Relaxed structures from a DFT study of Sn on Cd's site in CdTe (F-43m)

They can include metastable forms and reference structures, such as a clean host or a free molecule. Learned potentials proposed many of the starting structures, and made any amorphous part.

A periodic cell (Cd127SnTe128, charge +2), relaxed in r2SCAN:
256
Lattice="-13.1149 13.1149 13.1149 13.1149 -13.1149 13.1149 13.1149 13.1149 -13.1149" pbc="T T T"
Cd 9.835 13.115 -9.836
Te 11.478 11.472 -8.203
Cd 6.56 6.561 -6.558
Cd 9.839 9.83 -6.575
Te 8.192 4.926 -4.91
Te 14.754 4.918 -4.918
Te 4.917 8.197 -4.917
Te 11.469 8.194 -4.922
Te 8.191 11.471 -4.937
Cd 6.56 3.278 -3.275
Cd 19.674 3.276 -3.259
Cd 3.282 6.562 -3.274
Cd 9.835 6.561 -3.275
Cd 16.397 6.553 -3.283
Cd 6.559 9.839 -3.298
Cd 13.134 9.816 -3.309
Cd 3.281 13.115 -3.275
Cd 9.835 13.115 -3.337
Cd 6.536 16.413 -3.309
Te 11.471 11.478 -1.674
Te 8.198 14.751 -1.674
Te 1.641 1.634 -1.635
Te 21.306 1.644 -1.62
Te 4.917 4.919 -1.639
Te 11.469 4.914 -1.642
Te 18.032 4.918 -1.64
Te 1.639 8.197 -1.639
Te 8.186 8.213 -1.623
Te 14.754 8.196 -1.64
Te 4.933 11.467 -1.623
Te 4.916 18.034 -1.64
Te 1.638 21.312 -1.64
Cd 9.922 9.783 -0.053
Cd 13.167 13.028 -0.053
Cd 6.503 13.202 -0.053
Cd 9.748 16.447 -0.053
Cd 0.004 0.005 0.017
Cd 19.665 -0.005 0.018
Cd 3.281 3.278 0.004
Cd 9.84 3.261 -0.005
Cd 16.396 3.275 0.001
Cd 6.559 6.538 0.003
Cd 13.133 6.527 -0.02
Cd -0.002 6.561 0.004
Cd 3.258 9.839 0.003
Cd 3.247 16.414 -0.02
Te 1.64 -1.642 1.644
Te 8.192 -1.633 1.636
Te 14.755 -1.635 1.637
Te 21.307 -1.643 1.646
Te -1.637 1.643 1.646
Te 4.915 1.635 1.637
Te 11.478 1.633 1.636
Te 18.029 1.642 1.644
Te 1.646 4.926 1.636
Te 8.191 4.899 1.635
Te 14.756 4.914 1.645
Te 4.933 8.213 1.63
Te 11.471 8.162 1.643
Te 1.619 11.471 1.635
Te 4.882 14.751 1.642
Te 1.634 18.036 1.645
Te -1.638 21.31 1.644
Te 8.212 11.492 1.656
Te 11.458 14.737 1.656
Cd 13.167 9.783 3.192
Cd 6.503 16.447 3.192
Cd 6.55 -3.261 3.274
Cd 13.119 -3.261 3.284
Cd 3.277 0 3.279
Cd 9.835 0 3.279
Cd 16.392 0 3.279
Cd 0.006 3.286 3.278
Cd 6.551 3.261 3.284
Cd 13.119 3.261 3.275
Cd 19.664 3.286 3.28
Cd 9.835 6.499 3.279
Cd -3.28 6.557 3.279
Cd 3.281 6.561 3.279
Cd 16.389 6.561 3.279
Cd -0.019 9.83 3.284
Cd -3.28 13.115 3.279
Cd 3.219 13.115 3.279
Sn 9.835 13.114 3.279
Cd -0.019 16.399 3.274
Cd -3.28 19.672 3.279
Cd 3.281 19.668 3.279
Cd 0.006 22.944 3.28
Cd 6.502 9.783 3.366
Te 8.191 -4.899 4.923
Te 14.756 -4.915 4.913
Te 4.915 -1.635 4.921
Te 11.478 -1.633 4.922
Te 18.029 -1.642 4.914
Te 1.64 1.642 4.914
Te 8.192 1.633 4.922
Te 14.755 1.635 4.921
Te 21.307 1.643 4.912
Te -1.638 4.92 4.914
Te 4.914 4.914 4.913
Te 11.479 4.899 4.923
Te 18.024 4.926 4.922
Te -4.915 8.195 4.921
Te 1.634 8.194 4.913
Te 8.198 8.162 4.915
Te 14.737 8.213 4.927
Te -1.647 11.472 4.922
Te 4.882 11.478 4.915
Te 11.458 11.492 4.902
Te 8.212 14.738 4.902
Te -4.913 14.758 4.922
Te 1.619 14.759 4.923
Te -1.645 18.035 4.921
Te 4.933 18.017 4.927
Te 1.646 21.304 4.922
Cd 0.005 -0.005 6.54
Cd 19.665 0.005 6.54
Cd -3.285 3.284 6.54
Cd 6.559 -6.538 6.555
Cd 13.134 -6.527 6.578
Cd 3.281 -3.278 6.554
Cd 9.839 -3.261 6.563
Cd 16.396 -3.275 6.557
Cd 6.549 0.001 6.565
Cd 13.121 -0.001 6.565
Cd 3.274 3.275 6.557
Cd 9.83 3.261 6.563
Cd 16.389 3.278 6.554
Cd 6.536 6.527 6.578
Cd 13.111 6.538 6.555
Cd -0.005 6.554 6.557
Cd -3.279 9.829 6.565
Cd 3.247 9.816 6.578
Cd 9.748 9.782 6.611
Cd 6.502 13.028 6.611
Cd -6.541 13.119 6.563
Cd -0.019 13.11 6.563
Cd -3.281 16.401 6.565
Cd 3.258 16.391 6.555
Cd -0.002 19.669 6.554
Te 14.754 -8.196 8.198
Te 4.917 -4.919 8.197
Te 11.469 -4.914 8.2
Te 1.641 -1.634 8.193
Te 8.193 -1.635 8.199
Te 14.761 -1.643 8.205
Te -1.636 1.644 8.178
Te 4.909 1.643 8.205
Te 11.477 1.635 8.199
Te 18.029 1.634 8.193
Te -4.914 4.921 8.193
Te 1.638 4.918 8.198
Te 8.201 4.914 8.2
Te 14.753 4.919 8.197
Te -8.199 8.197 8.197
Te -1.637 8.189 8.205
Te 4.915 8.196 8.198
Te 11.483 8.213 8.181
Te -4.915 11.473 8.199
Te 1.634 11.481 8.2
Te 8.198 11.478 8.231
Te 14.737 11.467 8.181
Te -8.194 14.749 8.2
Te -1.645 14.757 8.199
Te 4.933 14.763 8.181
Te 11.471 14.751 8.231
Te 8.187 18.017 8.181
Cd 9.835 -6.561 9.833
Cd 6.56 -3.278 9.833
Cd 13.113 -3.275 9.84
Cd 3.274 0 9.84
Cd 9.835 0 9.836
Cd -0.004 3.276 9.817
Cd 6.557 3.275 9.84
Cd 13.11 3.278 9.833
Cd -3.28 6.554 9.84
Cd 3.273 6.553 9.841
Cd 9.835 6.561 9.833
Cd 16.388 6.562 9.832
Cd -6.558 9.84 9.833
Cd -0.005 9.837 9.84
Cd -3.28 13.115 9.836
Cd 3.281 13.115 9.833
Cd -0.002 16.39 9.833
Cd 13.133 -9.816 9.866
Cd 6.536 9.816 9.867
Cd 13.111 9.839 9.856
Cd 9.835 13.115 9.895
Te 11.469 -8.194 11.479
Te 8.192 -4.926 11.468
Te 4.921 -1.634 11.473
Te 11.47 -1.642 11.474
Te 1.622 1.648 11.492
Te 8.2 1.642 11.474
Te 14.749 1.634 11.473
Te -1.632 4.902 11.492
Te 4.916 4.918 11.476
Te 11.478 4.926 11.468
Te -4.914 8.201 11.473
Te 1.638 8.196 11.476
Te 8.201 8.194 11.479
Te -8.206 11.472 11.468
Te -1.638 11.48 11.474
Te 4.914 11.481 11.479
Te 11.479 11.471 11.495
Te -4.922 14.75 11.474
Te 1.646 14.758 11.468
Cd 9.839 -9.83 13.132
Cd 6.56 -6.561 13.115
Cd 3.308 -3.299 13.095
Cd 9.834 -3.286 13.108
Cd 6.574 -0.005 13.109
Cd 13.096 0.005 13.109
Cd 3.297 3.276 13.118
Cd 9.836 3.286 13.108
Cd -6.579 6.588 13.095
Cd -0.004 6.577 13.118
Cd 6.556 6.554 13.119
Cd 13.11 6.561 13.115
Cd -9.841 9.84 13.115
Cd 3.274 9.837 13.119
Cd 9.83 9.831 13.132
Cd -3.284 9.854 13.109
Cd -6.566 13.114 13.108
Cd 0.006 13.116 13.108
Te 4.936 1.644 14.75
Te 1.622 4.902 14.746
Te -1.636 8.216 14.75
Te 8.193 -8.195 14.759
Te 4.921 -4.921 14.76
Te 11.47 -4.92 14.752
Te 1.673 -1.637 14.757
Te 8.202 -1.643 14.751
Te 11.468 1.643 14.751
Te 8.2 4.92 14.751
Te -4.916 4.953 14.757
Te -8.201 8.201 14.76
Te 4.909 8.189 14.751
Cd 6.574 -3.284 16.389
Cd 3.336 0 16.394
Cd 6.574 3.284 16.398
Cd -3.28 6.616 16.394
Cd 3.274 6.553 16.394
Cd 6.549 9.829 16.392
Cd 0.052 3.332 16.48
Te 4.936 -1.644 18.038
Te 1.673 1.636 18.03
Te 4.921 4.921 18.028
Te -1.643 4.953 18.03
Te 8.193 8.195 18.029
Cd 6.557 -6.554 19.669
Cd 3.297 -3.276 19.67
Cd 0.052 0.087 19.726
Cd -3.193 3.332 19.726
Cd 3.308 3.299 19.692
Cd 3.274 0 22.948

A periodic cell (Cd127SnTe128, charge +1, net moment 1 μB), relaxed in r2SCAN:
256
Lattice="-13.1149 13.1149 13.1149 13.1149 -13.1149 13.1149 13.1149 13.1149 -13.1149" pbc="T T T"
Cd 13.073 9.787 -9.788
Cd 9.787 13.073 -9.787
Te 8.197 8.197 -8.197
Te 14.763 8.187 -8.187
Te 11.476 11.476 -8.181
Te 8.187 14.764 -8.187
Cd 6.556 6.556 -6.556
Cd 13.112 6.548 -6.548
Cd 9.826 9.826 -6.543
Cd 6.548 13.113 -6.548
Te 8.2 4.921 -4.921
Te 14.757 4.915 -4.915
Te 4.92 8.2 -4.921
Te 11.478 8.196 -4.916
Te 8.195 11.478 -4.916
Te 4.915 14.757 -4.915
Cd 6.571 3.28 -3.28
Cd 13.114 3.278 -3.278
Cd 19.657 3.288 -3.288
Cd 3.279 6.572 -3.28
Cd 9.837 6.557 -3.276
Cd 16.391 6.558 -3.277
Cd 6.556 9.838 -3.276
Cd 13.113 9.833 -3.271
Cd 3.277 13.114 -3.278
Cd 9.833 13.113 -3.271
Cd 6.558 16.391 -3.277
Cd 3.288 19.657 -3.288
Te 1.699 1.699 -1.699
Te 8.205 1.642 -1.642
Te 14.752 1.639 -1.639
Te 21.295 1.639 -1.638
Te 4.927 4.928 -1.649
Te 11.477 4.919 -1.64
Te 18.031 4.919 -1.637
Te 1.641 8.205 -1.642
Te 8.199 8.2 -1.642
Te 14.754 8.196 -1.638
Te 4.918 11.477 -1.64
Te 11.475 11.476 -1.638
Te 1.639 14.753 -1.639
Te 8.196 14.755 -1.638
Te 4.919 18.031 -1.637
Te 1.638 21.295 -1.639
Sn -0.001 0 0
Cd 6.585 0 0
Cd 13.115 0 0
Cd 19.644 0 0
Cd 3.327 3.327 0.041
Cd 9.843 3.281 0.002
Cd 16.386 3.281 -0.002
Cd 0 6.586 0
Cd 6.566 6.567 0.002
Cd 13.114 6.558 0
Cd 3.281 9.844 0.002
Cd 9.837 9.837 0.001
Cd 0 13.115 0
Cd 6.557 13.115 0
Cd 3.281 16.386 -0.002
Cd -0.001 19.644 0
Te 8.205 -1.642 1.642
Te 14.752 -1.639 1.639
Te 21.295 -1.639 1.638
Te 4.934 1.638 1.638
Te 11.477 1.639 1.639
Te 18.024 1.642 1.642
Te 1.638 4.934 1.639
Te 8.198 4.919 1.637
Te 14.752 4.919 1.64
Te -1.642 8.205 1.642
Te 4.919 8.199 1.637
Te 11.474 8.196 1.638
Te 1.639 11.477 1.639
Te 8.196 11.475 1.638
Te -1.64 14.753 1.639
Te 4.918 14.753 1.64
Te 1.641 18.025 1.642
Te -1.639 21.295 1.638
Te 1.699 -1.7 1.699
Te -1.7 1.7 1.7
Cd 6.571 -3.28 3.28
Cd 13.114 -3.278 3.278
Cd 19.657 -3.289 3.288
Cd 3.327 0.041 3.327
Cd 9.843 0.002 3.281
Cd 16.386 -0.002 3.281
Cd 0.041 3.327 3.327
Cd 6.572 3.288 3.288
Cd 13.115 3.278 3.278
Cd 19.658 3.28 3.28
Cd -3.28 6.572 3.28
Cd 3.288 6.572 3.288
Cd 9.838 6.558 3.277
Cd 16.392 6.557 3.276
Cd 0.002 9.844 3.281
Cd 6.558 9.839 3.277
Cd 13.116 9.834 3.271
Cd -3.278 13.114 3.278
Cd 3.277 13.116 3.278
Cd 9.833 13.117 3.271
Cd -0.002 16.386 3.281
Cd 6.556 16.392 3.276
Cd -3.289 19.657 3.288
Cd 3.279 19.658 3.28
Te 8.2 -4.921 4.921
Te 14.756 -4.915 4.915
Te 4.927 -1.649 4.927
Te 11.477 -1.64 4.919
Te 18.031 -1.637 4.919
Te 1.638 1.638 4.934
Te 8.198 1.637 4.919
Te 14.752 1.64 4.919
Te -1.649 4.928 4.928
Te 4.917 4.918 4.918
Te 11.472 4.915 4.915
Te 18.029 4.921 4.921
Te -4.921 8.2 4.921
Te 1.636 8.199 4.919
Te 8.194 8.194 4.915
Te 14.751 8.196 4.916
Te -1.64 11.477 4.919
Te 4.915 11.473 4.915
Te 11.473 11.473 4.91
Te -4.916 14.757 4.915
Te 1.64 14.753 4.919
Te 8.195 14.752 4.916
Te -1.637 18.031 4.919
Te 4.92 18.03 4.921
Cd 13.112 -6.548 6.548
Cd 13.116 6.548 6.548
Cd 9.835 9.835 6.543
Cd -6.549 13.113 6.548
Cd 6.548 13.117 6.548
Cd 6.556 -6.556 6.556
Cd 3.279 -3.28 6.571
Cd 9.837 -3.276 6.557
Cd 16.391 -3.277 6.558
Cd 0 0 6.585
Cd 6.566 0.002 6.566
Cd 13.115 0 6.557
Cd -3.28 3.28 6.572
Cd 3.288 3.288 6.572
Cd 9.838 3.277 6.558
Cd 16.392 3.276 6.557
Cd -6.557 6.557 6.557
Cd 0.002 6.567 6.567
Cd 6.558 6.558 6.558
Cd -3.277 9.838 6.557
Cd 3.277 9.839 6.558
Cd 0 13.115 6.558
Cd -3.278 16.391 6.558
Cd 3.276 16.392 6.557
Te 8.197 -8.197 8.197
Te 14.763 -8.187 8.187
Te 4.92 -4.921 8.2
Te 11.478 -4.916 8.196
Te 1.641 -1.642 8.205
Te 8.199 -1.642 8.2
Te 14.754 -1.638 8.196
Te -1.642 1.642 8.205
Te 4.919 1.637 8.199
Te 11.475 1.638 8.196
Te -4.921 4.921 8.2
Te 1.636 4.919 8.199
Te 8.194 4.915 8.194
Te 14.751 4.916 8.196
Te -8.198 8.197 8.197
Te -1.642 8.2 8.2
Te 4.914 8.194 8.194
Te 11.465 8.187 8.187
Te -4.916 11.478 8.196
Te 1.637 11.475 8.196
Te 8.187 11.466 8.187
Te -8.188 14.764 8.187
Te -1.638 14.755 8.196
Te 4.916 14.752 8.196
Cd 13.073 -9.787 9.788
Cd 9.826 -6.542 9.826
Cd 6.556 -3.276 9.838
Cd 13.113 -3.271 9.833
Cd 3.281 0.002 9.844
Cd 9.837 0.001 9.837
Cd 0.001 3.281 9.844
Cd 6.558 3.277 9.838
Cd 13.116 3.271 9.833
Cd 9.834 6.543 9.835
Cd -3.277 6.557 9.838
Cd 3.277 6.558 9.838
Cd -6.543 9.826 9.827
Cd 0.001 9.837 9.837
Cd 6.543 9.835 9.835
Cd 13.156 9.787 9.787
Cd -9.788 13.073 9.787
Cd -3.272 13.113 9.834
Cd 3.271 13.117 9.834
Cd 9.787 13.156 9.788
Te 11.415 11.416 11.416
Te 11.476 -8.18 11.476
Te 8.195 -4.916 11.478
Te 4.918 -1.64 11.477
Te 11.475 -1.638 11.476
Te 1.639 1.639 11.477
Te 8.196 1.638 11.475
Te -1.64 4.919 11.477
Te 4.915 4.915 11.473
Te 11.473 4.91 11.473
Te -4.916 8.196 11.478
Te 1.637 8.196 11.475
Te 8.187 8.187 11.466
Te -8.181 11.476 11.476
Te -1.638 11.476 11.476
Te 4.91 11.473 11.473
Cd 9.787 -9.787 13.073
Cd 6.548 -6.548 13.113
Cd 3.277 -3.278 13.114
Cd 9.833 -3.271 13.113
Cd 0 0 13.115
Cd 6.557 0 13.115
Cd -3.278 3.278 13.114
Cd 3.277 3.278 13.116
Cd 9.833 3.271 13.117
Cd -6.549 6.548 13.113
Cd 6.548 6.548 13.117
Cd 0 6.557 13.115
Cd -9.788 9.787 13.073
Cd -3.272 9.833 13.113
Cd 3.271 9.833 13.117
Cd 9.787 9.787 13.156
Te 8.187 -8.187 14.764
Te 4.915 -4.915 14.757
Te 1.639 -1.639 14.753
Te 8.196 -1.638 14.755
Te -1.64 1.639 14.753
Te 4.918 1.64 14.753
Te -4.915 4.915 14.757
Te 1.64 4.919 14.752
Te 8.195 4.916 14.752
Te -8.188 8.187 14.764
Te -1.638 8.196 14.755
Te 4.916 8.196 14.751
Cd 6.558 -3.277 16.391
Cd 3.281 -0.002 16.386
Cd -0.002 3.281 16.386
Cd 6.556 3.276 16.392
Cd -3.277 6.558 16.391
Cd 3.276 6.557 16.392
Te 4.919 -1.637 18.031
Te 1.641 1.642 18.025
Te -1.637 4.919 18.031
Te 4.92 4.921 18.03
Cd 0 0 19.644
Cd 3.288 -3.288 19.657
Cd -3.289 3.288 19.657
Cd 3.279 3.28 19.658
Te 1.638 -1.638 21.295
Te -1.639 1.639 21.295

A periodic cell (Cd127SnTe128), relaxed in r2SCAN:
256
Lattice="-13.1149 13.1149 13.1149 13.1149 -13.1149 13.1149 13.1149 13.1149 -13.1149" pbc="T T T"
Sn 13.117 9.837 -9.835
Te 8.196 8.196 -8.196
Te 14.883 8.067 -8.067
Te 11.347 11.603 -8.069
Cd 6.555 6.557 -6.557
Cd 13.113 6.505 -6.505
Cd 9.784 9.835 -6.506
Te 8.198 4.92 -4.92
Te 14.765 4.879 -4.879
Te 4.917 8.197 -4.918
Te 11.474 8.196 -4.917
Te 8.158 11.487 -4.88
Cd 6.559 3.281 -3.281
Cd 13.111 3.253 -3.253
Cd 19.674 3.276 -3.276
Cd 9.835 6.557 -3.277
Cd 16.399 6.552 -3.27
Cd 6.532 9.833 -3.254
Cd 13.114 9.836 -3.278
Cd 3.275 13.114 -3.277
Cd 9.83 13.12 -3.27
Cd 6.554 16.396 -3.276
Cd 3.278 19.672 -3.28
Te 8.204 1.645 -1.645
Te 14.756 1.623 -1.623
Te 21.313 1.637 -1.637
Te 4.923 4.926 -1.645
Te 11.475 4.918 -1.638
Te 18.038 4.913 -1.631
Te 1.637 8.196 -1.638
Te 8.196 8.197 -1.639
Te 14.754 8.196 -1.642
Te 4.901 11.477 -1.623
Te 11.474 11.476 -1.642
Te 1.638 14.754 -1.639
Te 8.191 14.759 -1.631
Te 4.915 18.035 -1.637
Te 1.64 21.311 -1.64
Cd 6.565 0.006 -0.005
Cd 13.111 -0.011 0.011
Cd 19.67 0 0
Cd 3.284 3.287 -0.005
Cd 9.838 3.28 0.001
Cd 16.392 3.277 0.003
Cd 0 6.555 0
Cd 6.559 6.56 0.001
Cd 13.115 6.557 -0.002
Cd 3.267 9.833 0.011
Cd 9.835 9.837 -0.002
Cd -0.001 13.117 0
Cd 6.555 13.114 0.003
Cd 3.278 16.392 0
Te 1.768 -1.51 1.51
Te 8.194 -1.639 1.639
Te 14.758 -1.644 1.644
Te 21.31 -1.638 1.639
Te -1.641 1.64 1.639
Te 11.474 1.639 1.642
Te 18.032 1.639 1.64
Te 4.956 1.678 1.628
Te 1.64 4.915 1.639
Te 8.212 4.934 1.638
Te 14.752 4.919 1.639
Te -1.635 8.193 1.644
Te 4.917 8.196 1.641
Te 11.479 8.201 1.636
Te 1.634 11.479 1.644
Te 8.197 11.474 1.639
Te 14.749 11.471 1.636
Te -1.641 14.757 1.639
Te 4.917 14.753 1.64
Te 1.64 18.032 1.639
Cd 6.557 -3.279 3.279
Cd 13.114 -3.279 3.279
Cd 19.671 -3.279 3.279
Cd 9.833 0 3.278
Cd 16.395 0 3.28
Cd 3.33 0.051 3.28
Cd 22.899 0.051 3.277
Cd -0.001 3.279 3.279
Cd 6.582 3.304 3.282
Cd 13.114 3.279 3.279
Cd 19.647 3.303 3.276
Cd -3.279 6.555 3.28
Cd 3.278 6.555 3.278
Cd 9.846 6.568 3.282
Cd 16.382 6.568 3.276
Cd 0 9.836 3.279
Cd 6.557 9.836 3.279
Cd 13.114 9.836 3.279
Cd -3.279 13.117 3.278
Cd 3.278 13.117 3.28
Cd 9.846 13.104 3.276
Cd 0 16.393 3.279
Cd 6.582 16.368 3.275
Cd 3.33 19.62 3.278
Te 8.194 -4.919 4.919
Te 14.757 -4.914 4.914
Te 4.918 -1.639 4.919
Te 11.471 -1.644 4.914
Te 18.035 -1.639 4.919
Te 1.64 1.64 4.919
Te 8.197 1.639 4.918
Te 14.754 1.639 4.916
Te 21.273 1.677 4.929
Te -1.641 4.915 4.919
Te 4.917 4.919 4.918
Te 11.477 4.919 4.919
Te 18.016 4.934 4.92
Te -4.918 8.196 4.916
Te 1.634 8.193 4.914
Te 8.197 8.199 4.919
Te 14.749 8.201 4.922
Te -1.635 11.479 4.914
Te 4.917 11.476 4.916
Te 11.479 11.471 4.922
Te 8.212 14.738 4.92
Te -4.919 14.754 4.918
Te 1.64 14.757 4.919
Te -1.641 18.032 4.919
Te 4.956 17.994 4.93
Cd 13.111 -6.547 6.547
Cd 13.117 -0.011 6.547
Cd -3.268 9.833 6.547
Cd 3.267 9.839 6.547
Cd 6.565 -6.563 6.563
Cd 3.33 -3.278 6.609
Cd 9.833 -3.279 6.558
Cd 16.395 -3.278 6.558
Cd 6.558 0 6.558
Cd 19.664 0.005 6.563
Cd 0 0.051 6.608
Cd -3.285 3.287 6.563
Cd 3.278 3.28 6.558
Cd 9.837 3.277 6.555
Cd 16.39 3.28 6.556
Cd -0.001 6.555 6.558
Cd 6.555 6.559 6.555
Cd 13.114 6.557 6.56
Cd 9.835 9.835 6.56
Cd -6.556 13.114 6.555
Cd 0 13.117 6.558
Cd 6.558 13.112 6.557
Cd -3.28 16.392 6.558
Cd 3.284 16.385 6.563
Te 8.204 -8.202 8.203
Te 14.756 -8.181 8.181
Te 4.956 -4.929 8.235
Te 11.474 -4.916 8.196
Te 1.64 -1.639 8.197
Te 8.197 -1.64 8.197
Te 14.754 -1.641 8.196
Te 4.915 1.637 8.195
Te 11.473 1.624 8.181
Te 18.025 1.645 8.202
Te -1.651 1.677 8.235
Te -4.924 4.926 8.202
Te 1.639 4.919 8.197
Te 8.191 4.913 8.189
Te 14.753 4.918 8.196
Te -8.197 8.197 8.196
Te -1.638 8.196 8.196
Te 4.902 8.195 8.181
Te 11.474 8.196 8.2
Te -4.902 11.478 8.181
Te 1.637 11.476 8.196
Te 8.196 11.475 8.196
Te 4.923 14.746 8.203
Te -1.64 14.753 8.197
Cd 13.111 -9.811 9.811
Cd 9.838 -6.556 9.838
Cd 16.392 -6.555 9.835
Cd 13.114 -3.279 9.836
Cd 3.278 0 9.838
Cd 9.837 -0.003 9.835
Cd 6.554 3.276 9.834
Cd 13.118 3.254 9.812
Cd -3.278 6.56 9.838
Cd 3.275 6.559 9.835
Cd 9.83 6.552 9.828
Cd -6.533 9.833 9.811
Cd -0.001 9.836 9.836
Cd 6.533 9.839 9.812
Cd 13.114 9.836 9.836
Cd -3.277 13.114 9.835
Cd 3.277 13.112 9.838
Cd 9.835 13.115 9.835
Cd 6.582 -3.275 9.861
Cd 0.003 3.303 9.861
Te 14.765 -11.437 11.437
Te 11.464 4.881 11.438
Te 8.159 8.186 11.438
Te -8.159 11.487 11.437
Te 11.475 -8.196 11.476
Te 8.212 -4.92 11.492
Te 4.917 -1.64 11.476
Te 11.477 -1.638 11.476
Te 1.639 1.639 11.476
Te 8.191 1.632 11.47
Te -1.642 4.934 11.492
Te 4.91 4.913 11.471
Te -4.918 8.197 11.476
Te 1.64 8.199 11.476
Te -1.641 11.474 11.477
Te 4.917 11.475 11.476
Te 11.474 11.476 11.475
Cd 13.113 -13.063 13.063
Cd 9.835 -9.835 13.115
Cd 6.559 -6.556 13.118
Cd 3.278 -3.279 13.113
Cd 9.846 -3.275 13.126
Cd -0.001 0 13.113
Cd 6.555 -0.003 13.116
Cd -3.278 3.28 13.118
Cd 3.275 3.277 13.116
Cd 9.83 3.271 13.11
Cd 13.116 6.507 13.065
Cd -6.556 6.557 13.115
Cd 0.003 6.568 13.126
Cd 6.549 6.552 13.11
Cd -9.785 9.835 13.063
Cd -3.282 9.837 13.115
Cd 3.28 9.835 13.115
Cd 9.785 9.838 13.064
Te 11.349 8.071 14.629
Te 8.159 4.881 14.744
Te 8.196 -8.196 14.755
Te 4.917 -4.916 14.754
Te 8.197 -1.638 14.756
Te -1.638 1.639 14.754
Te 4.902 1.624 14.753
Te -4.918 4.918 14.755
Te 1.64 4.919 14.756
Te -8.197 8.196 14.753
Te -1.644 8.201 14.759
Te 4.92 8.196 14.754
Cd 6.557 -3.279 16.394
Cd 3.267 -0.011 16.397
Cd -0.001 3.279 16.394
Cd 6.532 3.254 16.397
Cd 9.785 6.507 16.396
Cd -3.282 6.557 16.394
Cd 3.28 6.557 16.393
Te 4.917 -1.641 18.034
Te 1.637 1.639 18.034
Te -1.641 4.919 18.031
Te 4.917 4.918 18.033
Cd 6.555 -6.555 19.671
Cd 3.278 -3.278 19.675
Cd 0 0 19.675
Cd -3.277 3.277 19.671
Cd 3.277 3.28 19.67
Te 1.64 -1.639 21.314
Te -1.64 1.639 21.311
Te 4.923 1.645 21.304
Cd 3.284 0.006 22.943
